First-principles data

r2SCAN predicts that Heusler ScNi2Sn (Fm-3m) has a formation energy from the elements of -0.53 eV atom⁻¹.

VASP (PBEsol with hybrid band edges) predicts that CuInSe2:Zn ([Zn] = 10^17.2 cm⁻³, growth temperature 850 °C, anion share 1, Cu share 1) has a log10 of the p-type carrier density in 1/cm³ of 17.73, an acceptor level above the valence band maximum of 0.0386 eV and a dopant supersaturation of -1.05 eV.

HSE06 gives RbSnTeCl (Pmn21, No. 31) a computed Eg (direct) of 1.27 eV and a calculated density of 4.23 g/cm^3.

r2SCAN predicts that trigonal lithium hexafluorozirconate has a formation energy from the elements of -3.69 eV atom⁻¹.

BEEF-vdW gives ordered Cs0.25Rb0.25K0.5F (P4/mmm, No. 123) a formation energy from the elements of -2.79 eV atom⁻¹.

r2SCAN+rVV10 gives the (0001) surface plane of sodium hexachlorostannate(IV) (Na2SnCl6) (P-31m, No. 162) an E_vac − E_VBM of 8.41 eV.

r2SCAN gives the (331) surface of Os2TiSi (Fm-3m) a surface energy of 3.18 J/m².

r2SCAN+rVV10 predicts that ThSnBr6 (P42/m, No. 84) has a calculated density of 5.55 g/cm^3, a decomposition energy (negative if stable) of 83 meV/atom and a cohesive energy of the solid of 3.80 eV atom⁻¹.

r2SCAN+D4 predicts that ZnW2S7 (C2, No. 5) has a cell volume per atom of 25.1 Å3/atom.

the learned potential PET-MAD (on structures that it relaxed and DFT didn't) predicts that LaMg2 (Fd-3m, No. 227) (ion: H, by: interstitial) has a MLIP-predicted Em(H_i) of 0.16 eV and a 3D migration barrier of interstitial H (machine-learning potential) of 0.16 eV.

LDA against the same mixture predicts that ZrPt5GaAl (I4mm, No. 107) (compare: mixture) has a LDA energy relative to the mixture of competing phases of 25 meV/atom.

r2SCAN predicts that RuPtP (Pnma, No. 62) has a net magnetization of 0.00 Bohr magnetons per atom.

r2SCAN gives a neutral Si-site vacancy in alpha-LiAlSi2O6 (in the silicon-rich limit) a formation enthalpy of 13.68 eV.

r2SCAN predicts that InRhV2O8 (C2/m, No. 12) has a net magnetization of 0.00 Bohr magnetons per atom.

r2SCAN predicts that Ba2Pt (Pnma, No. 62) has a net magnetization of 0.00 Bohr magnetons per atom.

r2SCAN predicts that the (001) surface of BaNi2Si2 (I4/mmm) (no spin) has a work function Φ of 1.38 eV.

RPBE against the same structure predicts that CoTaTe2 (P21/c, No. 14) (compare: structure) has a ΔE (RPBE) relative to the lower-lying structure in the trial report of 66 meV/atom.

PET-MAD, on a structure that it relaxed and DFT didn't gives the (210) surface plane of MgCuAs (Pnma, No. 62) a Cl adsorption energy from a machine-learned potential (structure relaxed with the same potential) of -1.55 eV.

r2SCAN predicts that B1 yttrium monotelluride has a calculated density of 6.14 g/cm^3, a decomposition energy (negative if stable) of 36 meV/atom, a cohesive energy of the solid of 4.71 eV atom⁻¹ and a N(EF) of 0.57 per eV per atom.

r2SCAN+rVV10 gives CsLaS2 (R-3m) a formation energy from the elements of -2.19 eV atom⁻¹.

r2SCAN gives Hg2Mo2O7 (P2/c) an optical dielectric constant calculated with r2SCAN of 5.37.

r2SCAN gives LiNb2O4 (P-3m1, No. 164) a calculated density of 5.58 g/cm^3, a decomposition energy (negative if stable) of 153 meV/atom, a cohesive energy of the solid of 6.22 eV atom⁻¹ and a N(EF) of 0.38 per eV per atom.

r2SCAN+D4 gives LuOF (R-3m) a calculated density of 8.50 g/cm^3 and a decomposition energy (negative if stable) of 124 meV/atom.

r2SCAN predicts that Tb2W2Si2C (I4/mmm, No. 139) has a formation energy from the elements of -0.47 eV atom⁻¹.